According to r2SCAN+rVV10, AgAuAs2Te2 [P21/c, No. 14] has a density of 7.64 g/cm³, an energy above competing phases of 45 meV/atom and a cohesive energy of 3.01 eV/atom.
At the HSE06 hybrid DFT level, calcium zirconium oxide [R-3c, No. 167] shows a theoretical band gap of 5.51 eV.
At the r2SCAN+rVV10 level, TiO(SeO3) [P212121] shows a lowest optical vibration at Γ of 76 cm⁻¹ and a highest vibration at Γ, with the longitudinal shift of 881 cm⁻¹.
According to r2SCANh, CdAu2SiS4 [I-42d] has an electronic permittivity of 4.41, a lowest optical vibration at Γ of 28 cm⁻¹ and a highest vibration at Γ, with the longitudinal shift of 540 cm⁻¹.
At the r2SCAN meta-GGA level, Pt2IrSe4 [R-3m] shows a root-mean-square Fermi velocity of 5.36 10⁵ m/s, a plasma frequency along a of 5.12 eV, a plasma frequency along b of 5.12 eV and a plasma frequency along c of 3.23 eV.
At the r2SCAN+rVV10 level, MgSn4Te5 [I4/m, No. 87] shows a volume of 30.7 Å³ per atom.
According to r2SCAN+rVV10, chalcopyrite MgSnAs2 [I-42d, No. 122] has a rise of the highest Raman-active line for 1% of linear compression of 13.9 cm⁻¹.
According to r2SCAN+rVV10, Li17Mg5Pd7Ge7Te4 [R3m, No. 160] has a redness a* less yellowness b* of 21.